DFT results

When the gas-phase dissociation Ta(SiMe3)F4 → Ta(SiMe3)F3 + F is calculated with r2SCAN-D4//ωB97X-D3(BJ) (remark: not checked against measurements), the bond dissociation energy at 0 K is 6.21 eV.